Calculated properties

Q: What does DFT (r2SCAN) give for Os on Si's site in TiSi2 (space group Cmcm) (the lowest of the inequivalent sites) (remark: not checked against measurements)?
A: The Os impurity formation energy, referenced to bulk Os and bulk Si is 0.51 eV.

Task: estimate the ωB97M-V//r2SCAN+rVV10 result for InMe3 adsorbed on GaN(0001), with three F for every four top Ga atoms (coverage 0.95 per nm², reacted: split into InC2H6 (on F and Ga) and CH3 (on Ga), 1 In-C bond opened) (remark: not checked against measurements; the slab has an unscreened polarization field).
Answer: energy change on reactive adsorption of the gas-phase molecule (negative if exothermic) -3.66 eV

Task: estimate the hybrid DFT (HSE06) result for Ni replacing Zn in wurtzite ZnO (space group P6₃mc) (charge 0, spin 1, about Cs symmetry, nucleus: Ni with 4 O at 1.96 to 1.99 Å, part of the defect and with the most spin) (remark: transition-metal guests' couplings missed their lab check; the orbital term is left out, and may be large).
Answer: axial nickel-61 hyperfine coupling constant b (convention A∥ = a + 2b) 11.2 MHz

Task: estimate the r2SCAN-D4/SMD//B3LYP-D4 result for the aqueous oxidation of the Ge-Ge bond of GeH2(GeH3)-GeH3 (a cluster model of germanium) by H2O2 (4 further explicit waters, etchant at 1 mol/L, one-step oxidation) (remark: this method missed its lab check; the change with temperature is unreliable; another saddle is lower in this method; ωB97M-V's barriers for Ge and SiGe are far above those from measured etch rates).
Answer: log10(k_Eyring/s⁻¹) per bond at 80 °C with 1 mol/L etchant -7.8

Task: estimate the DFT (PBEsol) result for adsorbed O* on the (110) facet of W (space group Im-3m) (surface: vicinal (5 4 -1), unreconstructed, step direction: [1-11], terrace width: 11.6 Å, coverage: 1 O per 8.2 Å of step, site: terrace center, W neighbors: 3 (terrace)) (remark: converged only to about 0.04 eV).
Answer: work function minus that of the bare surface -0.04 eV

Task: estimate the r2SCAN ΔSCF on r2SCAN+rVV10 geometries result for a surface Cl atom (bonded to Ge, and to Ga of the adsorbate; 0.1 Å above the adsorbate-free surface's top heavy atom) beside reacted GaEt3 (split into C4H10ClGa (with Cl from the slab, on Cl) and C2H5 (on Ge)) on Cl:Si₀.₅Ge₀.₅(100)-(2×1) with both atoms of every dimer singly Cl-terminated (surface coverage 0.82 nm⁻²) (remark: its lab check passed, but had no case like this; one random arrangement of the alloy; other products may be lower).
Answer: Cl 2p3/2 core-level binding energy (CLBE, from the surface's pre-adsorption vacuum level, aligned to one measured peak) 204.78 eV

Task: estimate the ωB97M-V//r2SCAN+rVV10 result for the reaction O-H* + FeCp2 → O-Fe(C5H5)* + CpH (first ligand exchange) on hydroxylated α-Al₂O₃(0001) with 15.3 bridging OH/nm² (1.37 nm² supercell) (remark: r2SCAN+rVV10 missed its lab check on barriers; a spin crossing wasn't calculated; its electronic state is in doubt).
Answer: barrier height referenced to the adsorbed state 3.34 eV, transition state energy with respect to the isolated reactants 2.52 eV, reverse reaction barrier relative to the adsorbed product state 1.67 eV and energetic span of the reaction path, desorption included (largest rise from any state to a later one) 3.34 eV

Q: What does PW6B95-D3(BJ)//ωB97X-D3(BJ) give for the gas-phase protolysis Ru(CH3)Cp(CO)2 + HCOOH → Ru(HCOO)(CH3)(CO)2 + CpH (remark: the same calculation in ωB97M-V missed its lab check on transition metals' reaction enthalpies)?
A: The 298 K reaction enthalpy is 94.9 kJ mol⁻¹.

Task: estimate the r2SCAN-D4/SMD//B3LYP-D4 result for the wet-chemical step in which aqueous OH⁻ breaks the Si-F bond on post-halogen-etch silicon (modeled as the cluster Si(SiH₃)₃-F) (plus 6 explicit H2O, etchant conc. 1 M, proceeding associatively) (remark: this method missed its lab check).
Answer: Gibbs energy of activation at 25 °C taken as the largest increase from the reactants or any preceding minimum 11.6 kJ mol⁻¹ and log10(k_Eyring/s⁻¹) per bond at 25 °C with 1 mol/L etchant 10.8

Task: estimate the PBEsol ΔSCF on r2SCAN+rVV10 geometries result for a Si atom (in H2ISi; bonded to 2 H and I, and to F of the surface) of reacted SiH2I2 (split into FH2ISi (with F from the slab, with no bond to the surface) and I (on Si)) on Si(100)-(2×1) with two F atoms per dimer, one at each end (surface coverage 0.85 nm⁻²) (remark: its lab check passed, but had no case like this; other products may be lower).
Answer: Si 2p3/2 core-level binding energy (CLBE, from the surface's pre-adsorption vacuum level, aligned to one measured peak) 107.78 eV and Si 2p3/2 binding energy shift relative to the substrate peak 2.15 eV

Q: What does r2SCAN molecular dynamics give for one impact of a neutral 25 eV Ar atom on clean (111)-oriented aluminum surface (at normal incidence, aiming point 0.1 Å from the highest Al atom, line of incidence 0.10 Å from surface Al and 1.54 Å from Al at a depth of 2.5 Å, substrate at 0 K) (remark: one trajectory, not a mean)?
A: The final Ek(remaining atoms) at t = 357 fs is 3.46 eV, the rise in the system's potential energy when the run ends at 357 fs is 6.12 eV and the energy dissipated by the damping representing the surrounding solid by the end of the 357 fs run is 14.00 eV.

Q: What does HSE06 band edges on the r2SCAN+rVV10 line-up give for a shorted FeCAP made of (001)-oriented Pca21 Hf₀.₅Zr₀.₅O₂ and (111)-oriented, titanium-terminated TiN electrodes (8 cation layers, ordered alloy, rock-salt TiN pseudomorphic to the film, abrupt, single domain, P = 0 for cubic fluorite, electrode metal of the first plane at the top interface substituted by Ru, P pointing at the top interface) (remark: this method missed its lab check)?
A: The n-type Schottky barrier with polarisation pointing away from the interface is 1.57 eV, the electron Schottky barrier height with polarization pointing toward the interface is 3.10 eV, the Φp (P pointing away from the interface) is 4.26 eV and the EF − EV at the interface that the polarisation points towards is 2.72 eV.